Calculated properties

rev-vdW-DF2 gives the surface step HI* + O* → OH* + I* on tetragonal MoSi2(110) (mixed Mo/Si termination) a I-H distance in the transition state (breaking bond) of 1.70 Å, a H-O distance in the transition state (forming bond) of 1.71 Å, a magnitude of the transition state's imaginary frequency (rigid slab) of 162 cm-1, a net Bader charge on the adsorbate in the transition state of -1.41 e and a zero-point correction to the forward barrier of -0.01 eV.